monoclinic Ni$_3$RhRu$_4$ (space group P2/m, monoclinic) was studied in DFT-PBEsol, where its formation energy from the elements equals 0.1 eV per atom.
Within hybrid DFT (HSE06), monoclinic C$_4$TaV$_2$W (space group C2/m, monoclinic) is found to have a formation energy from the elements of -0.4 eV per atom.
Within DFT (r2SCAN), monoclinic B$_6$N$_5$Sb (space group Cm, monoclinic) (remark: doubtful: it includes the strain energy of another functional's geometry) is found to have a formation energy from the elements of -0.5 eV per atom.
cubic Co$_4$NbPt (space group F$\bar{4}$3m, cubic) was studied in TM, where its formation energy from the elements equals -0.2 eV per atom.
Within DFT-PBEsol, Ba2PrRuO6 (space group P4/mmm, #123) is found to have a formation energy from the elements of -2.5 eV per atom.
Within optPBE-vdW, monoclinic NiSe$_6$V$_2$ (space group C2/m, monoclinic) (remark: doubtful: it includes the strain energy of another functional's geometry) is found to have a formation energy from the elements of -0.5 eV per atom.
Within DFT (LDA), Pd3Fe7 (space group C2/m) (spins ferromagnetic) (remark: doubtful: it includes the strain energy of another functional's geometry) is found to have a formation energy from the elements of 0.2 eV per atom.
Within MS-PBEl, orthorhombic Cu$_2$GeHgTe$_4$ (space group Aem2, orthorhombic) (remark: doubtful: it includes the strain energy of another functional's geometry) is found to have a formation energy from the elements of -0.1 eV per atom.
rhombohedral BiC$_3$Ti$_4$ (space group R$\bar{3}$m, rhombohedral) was studied in DFT (r2SCAN), where its formation energy from the elements equals -0.8 eV per atom.
Within optB88-vdW, MnZn3Pt12 (space group Im-3m) (remark: doubtful: it includes the strain energy of another functional's geometry) is found to have a formation energy from the elements of -0.3 eV per atom.
Within rev-vdW-DF2, tetragonal Nb$_2$Sb$_4$Si$_4$TaW (space group I4mm, tetragonal) (remark: doubtful: it includes the strain energy of another functional's geometry) is found to have a formation energy from the elements of -0.3 eV per atom.
orthorhombic ordered In$_{0.5}$Al$_{0.5}$Sb$_{0.25}$As$_{0.75}$ (space group Cmmm, orthorhombic) was studied in DFT (r2SCAN), where its formation energy from the elements equals -0.1 eV per atom.